[r2SCAN] Cd4Be3Si3O12Te (P-43n): peak electromechanical coupling k² of the shear thickness mode = 1.1 %, highest transverse thin-film piezoelectric coefficient e31,f = 0.23 C m⁻², (e31,f²/ε)_max = 0.71 GPa
[r²SCAN+rVV10 and r²SCAN] Th3P4-type Th₃Sb₄: peak electromechanical coupling k² of the shear thickness mode = 0.6 %, highest transverse thin-film piezoelectric coefficient e31,f = 0.35 C m⁻², (e31,f²/ε)_max = 0.38 GPa
[r2SCAN] TiNb(PO4)3 (R3c): peak electromechanical coupling k² of the shear thickness mode = 0.1 %, highest transverse thin-film piezoelectric coefficient e31,f = 0.09 C m⁻², (e31,f²/ε)_max = 0.08 GPa
[r²SCAN+U and HSE06] MnSc₂VO₆ (#1): peak electromechanical coupling k² of the shear thickness mode = 3.8 %, highest transverse thin-film piezoelectric coefficient e31,f = 0.90 C m⁻², (e31,f²/ε)_max = 4.0 GPa
[r²SCAN+rVV10 and r²SCAN] MgCdTe2 (Cm): peak electromechanical coupling k² of the shear thickness mode = 1.1 %, highest transverse thin-film piezoelectric coefficient e31,f = 0.14 C m⁻², (e31,f²/ε)_max = 0.3 GPa
[r²SCAN+rVV10 and r²SCAN] ordered Mg₀.₂Cd₀.₈S (#82): peak electromechanical coupling k² of the shear thickness mode = 5.9 %, highest transverse thin-film piezoelectric coefficient e31,f = 0.38 C m⁻², (e31,f²/ε)_max = 2.0 GPa
[r2SCAN] Cu₂MgSiS₄ (#121): peak electromechanical coupling k² of the shear thickness mode = 1.8 %, highest transverse thin-film piezoelectric coefficient e31,f = 0.31 C m⁻², (e31,f²/ε)_max = 1.3 GPa
[r2SCAN] Hf₂TiPd₄Sb₄ (#121): peak electromechanical coupling k² of the shear thickness mode = 0.0 %, highest transverse thin-film piezoelectric coefficient e31,f = 0.05 C m⁻², (e31,f²/ε)_max = 0.01 GPa
[r2SCAN] Bi₄V₂O₁₁ (#8): peak electromechanical coupling k² of the shear thickness mode = 13.2 %, highest transverse thin-film piezoelectric coefficient e31,f = 1.14 C m⁻², (e31,f²/ε)_max = 3.6 GPa
[r²SCAN+rVV10 and r²SCAN] Ba₂BiAlS₅ (#36): peak electromechanical coupling k² of the shear thickness mode = 1.2 %, highest transverse thin-film piezoelectric coefficient e31,f = 0.30 C m⁻², (e31,f²/ε)_max = 0.66 GPa
[r2SCAN] ZnSiAsP (#24): peak electromechanical coupling k² of the shear thickness mode = 0.1 %, highest transverse thin-film piezoelectric coefficient e31,f = 0.12 C m⁻², (e31,f²/ε)_max = 0.1 GPa
[r2SCAN] BaMg₂Ga₂N₄ (#8): peak electromechanical coupling k² of the shear thickness mode = 0.9 %, highest transverse thin-film piezoelectric coefficient e31,f = 0.55 C m⁻², (e31,f²/ε)_max = 2.1 GPa
[r2SCAN] ordered Sr₀.₅Ca₀.₅O₂ (#5): peak electromechanical coupling k² of the shear thickness mode = 0.2 %, highest transverse thin-film piezoelectric coefficient e31,f = 0.06 C m⁻², (e31,f²/ε)_max = 0 GPa
[r²SCAN+rVV10 and r²SCAN] AgIn5Te8 (P-42m): peak electromechanical coupling k² of the shear thickness mode = 1.2 %, highest transverse thin-film piezoelectric coefficient e31,f = 0.18 C m⁻², (e31,f²/ε)_max = 0.3 GPa
[PBEsol+U] SrCaV2O6 (Pmc21): peak electromechanical coupling k² of the shear thickness mode = 0.5 %, highest transverse thin-film piezoelectric coefficient e31,f = 0.98 C m⁻², (e31,f²/ε)_max = 1.7 GPa
[r²SCAN+U and HSE06] BaMnSi₃O₉ (#188): peak electromechanical coupling k² of the shear thickness mode = 0.0 %, highest transverse thin-film piezoelectric coefficient e31,f = 0.05 C m⁻², (e31,f²/ε)_max = 0.04 GPa
[r²SCAN+rVV10 and r²SCAN] ordered W₀.₅Mo₀.₅Se₀.₅S₁.₅ (#187): peak electromechanical coupling k² of the shear thickness mode = 0.1 %, highest transverse thin-film piezoelectric coefficient e31,f = 0.11 C m⁻², (e31,f²/ε)_max = 0.09 GPa
[r2SCAN] ordered Ge₀.₃₁₂₅Si₀.₆₈₇₅ (#1): peak electromechanical coupling k² of the shear thickness mode = 0.0 %, highest transverse thin-film piezoelectric coefficient e31,f = 0.00 C m⁻², (e31,f²/ε)_max = 0 GPa
[r²SCAN+rVV10 and r²SCAN] ordered W₀.₇₅Mo₀.₂₅TeSe (#156): peak electromechanical coupling k² of the shear thickness mode = 0.0 %, highest transverse thin-film piezoelectric coefficient e31,f = 0.06 C m⁻², (e31,f²/ε)_max = 0.02 GPa
[r2SCAN] calciotantite (CaTa₄O₁₁): peak electromechanical coupling k² of the shear thickness mode = 0.1 %, highest transverse thin-film piezoelectric coefficient e31,f = 0.27 C m⁻², (e31,f²/ε)_max = 0.3 GPa
[r²SCAN+rVV10 and r²SCAN] ordered MgSnAs₀.₅P₁.₅ (#5): peak electromechanical coupling k² of the shear thickness mode = 0.5 %, highest transverse thin-film piezoelectric coefficient e31,f = 0.16 C m⁻², (e31,f²/ε)_max = 0.3 GPa
[r²SCAN+rVV10 and r²SCAN] CuGa₄AlTe₈ (#111): peak electromechanical coupling k² of the shear thickness mode = 0.1 %, highest transverse thin-film piezoelectric coefficient e31,f = 0.06 C m⁻², (e31,f²/ε)_max = 0.03 GPa
[r2SCAN] ZnS (#186): peak electromechanical coupling k² of the shear thickness mode = 0.3 %, highest transverse thin-film piezoelectric coefficient e31,f = 0.14 C m⁻², (e31,f²/ε)_max = 0.25 GPa
[r²SCAN+rVV10 and r²SCAN] AgAl₅Se₈ (#111): peak electromechanical coupling k² of the shear thickness mode = 0.9 %, highest transverse thin-film piezoelectric coefficient e31,f = 0.18 C m⁻², (e31,f²/ε)_max = 0.46 GPa
[r2SCAN] LaGaOSe2 (Pca21): peak electromechanical coupling k² of the shear thickness mode = 0.4 %, highest transverse thin-film piezoelectric coefficient e31,f = 0.17 C m⁻², (e31,f²/ε)_max = 0.2 GPa
[r²SCAN+U and HSE06] ScZrMoO₆ (#102): peak electromechanical coupling k² of the shear thickness mode = 0.0 %, highest transverse thin-film piezoelectric coefficient e31,f = 0.21 C m⁻², (e31,f²/ε)_max = 0.13 GPa
[r²SCAN+rVV10 and r²SCAN] HgCdS2 (P3m1): peak electromechanical coupling k² of the shear thickness mode = 8.0 %, highest transverse thin-film piezoelectric coefficient e31,f = 0.64 C m⁻², (e31,f²/ε)_max = 3.5 GPa
[r2SCAN] YBiCu₂O₂Se₂ (#99): peak electromechanical coupling k² of the shear thickness mode = 5.1 %, highest transverse thin-film piezoelectric coefficient e31,f = 0.89 C m⁻², (e31,f²/ε)_max = 2.4 GPa
[r2SCAN] Sr₂BiAlS₅ (#36): peak electromechanical coupling k² of the shear thickness mode = 1.8 %, highest transverse thin-film piezoelectric coefficient e31,f = 0.32 C m⁻², (e31,f²/ε)_max = 0.49 GPa
[r2SCAN] La₃Y₁₃O₂₄ (#5): peak electromechanical coupling k² of the shear thickness mode = 0.2 %, highest transverse thin-film piezoelectric coefficient e31,f = 0.10 C m⁻², (e31,f²/ε)_max = 0.08 GPa
[r²SCAN and HSE06] CrAsS (#198): peak electromechanical coupling k² of the shear thickness mode = 0.2 %, highest transverse thin-film piezoelectric coefficient e31,f = 0.14 C m⁻², (e31,f²/ε)_max = 0.17 GPa
[r2SCAN] La₃AuSiS₇ (#173): peak electromechanical coupling k² of the shear thickness mode = 2.4 %, highest transverse thin-film piezoelectric coefficient e31,f = 0.53 C m⁻², (e31,f²/ε)_max = 2.0 GPa